First-principles data

crystal; system; theory; remark; E(parent bulk) − E(monoclinic P21/c bulk) [meV per cation]
free-standing (101) slab of nonpolar orthorhombic (Pbcn) ZrO₂ with 7 cation layers; orientation given in the axes of a 5.0 × 5.6 × 5.2 Å cell, both faces clean; r2SCAN+rVV10; not checked against measurements; 142.5
unsupported (112) nanosheet comprising 8 cationic layers of t-HfO₂ (P42/nmc); 1 adsorbed H₂O per face per 36 Å² surface unit cell, indices based on a 3.6 × 3.6 × 5.2 Å unit cell; r2SCAN on r2SCAN+rVV10 geometries; not checked against measurements; 147.5
unsupported (112) nanosheet comprising 8 cationic layers of t-Hf₀.₅Zr₀.₅O₂ (P42/nmc); indices for lattice parameters 3.6, 3.6 and 5.2 Å, cation planes alternately Hf and Zr, 1×2 slab, pristine surfaces; one-shot HSE06 on r2SCAN+rVV10 orbitals and geometries; not checked against measurements; 125.9